DFT results

MgSO$_4$ (anhydrous magnesium sulfate) [I$\bar{4}$], uniaxial strain ∥ [001]: -0.5% by B1WC → calculated minimum direct energy gap 7.446 eV, strain energy per atom 0.026 meV atom⁻¹, stress along the uniaxial loading direction (positive for tension) -0.096 GPa
Ca$_2$PdO$_4$ [Cmmm] by DFT (LDA) → lowest optical phonon frequency at Γ (imaginary shown as negative) 129.7 cm⁻¹, relative permittivity ε$_r$ (electronic contribution, averaged over directions) 4.821, mean long-wavelength refractive index 2.196
InAl$_2$GaAs$_2$Sb$_2$ [Pm] by PET-OMAD-S (machine-learned potential) → formation energy from the elements -0.20 eV/atom
ScNaTe$_2$ [R3m] by GW (G0W0 from r²SCAN) → calculated minimum direct energy gap 2.574 eV
Cs$_2$KZrOH$_5$ [I4mm], uniaxial strain ∥ [100]: +0.5% by MACE-MPA-0 (machine-learned potential) → strain energy per atom 0.047 meV atom⁻¹, stress along the uniaxial loading direction (positive for tension) 0.140 GPa
HfSH$_2$ [R3m] by DFT (LDA) → formation energy from the elements -1.11 eV/atom
TiRh$_4$Zn$_2$Al [P4/mmm] by DFT (r2SCAN) → electron-phonon resistivity at 300 K 6.5 uOhm cm
SnGeO2 [P4/nmm], -1% uniaxial strain along [100] by rev-vdW-DF2 → strain energy per atom 0.028 meV atom⁻¹, stress along the uniaxial loading direction (positive for tension) -0.227 GPa